Calculations on ordered ZnS₀.₃₇₅Te₀.₆₂₅ in Pm with LDA yield a calculated widest gap near the Fermi level of 0.435 eV and a calculated gap between filled and empty levels of 0.435 eV. Calculations on CdS (cadmium sulfide) in R3m with HSE06 yield a calculated widest gap near the Fermi level of 2.135 eV and a calculated gap between filled and empty levels of 2.135 eV. Experimentally, CdS (phase not stated) has a band gap of 2.43 eV (298 K, direct, bulk value).